According to DFT (PBEsol), rocksalt AgCl (under +3% shear between [001] and [110]) has a lowest optical phonon at the zone centre (negative if imaginary) of 112.0 cm⁻¹, a mean electronic relative permittivity of 5.474 and a long-wavelength refractive index (mean over directions) of 2.340. In the lab, unstrained AgCl (Fm-3m) shows an electronic permittivity of 3.9 and a refractive index of 2.002 (single crystal, long-wavelength electronic limit n_inf, extrapolated). At the MACE-MPA-0 (machine-learned potential) level, TaVC (space group P-3m1) shows a lowest optical phonon at the zone centre (negative if imaginary) of 78.66 cm⁻¹. At the SevenNet-0 (machine-learned potential) level, Sn2SbTaO6 (space group No. 25) shows a lowest optical phonon at the zone centre (negative if imaginary) of -215.3 cm⁻¹. At the DFT (PBEsol) level, CrAl3 (space group No. 221) shows a lowest optical phonon at the zone centre (negative if imaginary) of 228.7 cm⁻¹. According to MACE-MPA-0 (machine-learned potential), La2ScAlO6 (space group No. 123) has a lowest optical phonon at the zone centre (negative if imaginary) of -94.89 cm⁻¹. According to MACE-MPA-0 (machine-learned potential), ReMn5Pt2 (space group No. 38) has a lowest optical phonon at the zone centre (negative if imaginary) of 69.32 cm⁻¹. At the SevenNet-l3i5 (machine-learned potential) level, Sn4HfGe3 (space group No. 156) shows a lowest optical phonon at the zone centre (negative if imaginary) of 18.11 cm⁻¹. According to PET-OMat-S (machine-learned potential), Fe3Pb2 (space group R-3m) has a lowest optical phonon at the zone centre (negative if imaginary) of 56.86 cm⁻¹. According to DFT (PBE), ordered AlP0.5As0.5 (space group No. 160) has a lowest optical phonon at the zone centre (negative if imaginary) of 90.33 cm⁻¹. According to PET-OMAD-S+D3(BJ) (machine-learned potential), GaB3N3P (space group No. 156) has a lowest optical phonon at the zone centre (negative if imaginary) of -38.95 cm⁻¹. According to DFT (PBEsol), a sheet of InSbSe3 has a lowest optical phonon at the zone centre (negative if imaginary) of 33.27 cm⁻¹. At the DFT (PBE) level, gamma-Si3N4 (space group No. 227) ((001) biaxial strain, ε∥ = +1%, ε⊥ = 0) shows a lowest optical phonon at the zone centre (negative if imaginary) of 292.9 cm⁻¹, a mean electronic relative permittivity of 5.362, a long-wavelength refractive index (mean over directions) of 2.316 and a birefringence (extraordinary less ordinary index) of -0.009. Experiment gives unstrained Si3N4 (amorphous) an electronic permittivity of 4.2 and a refractive index of 2.05 (298 K).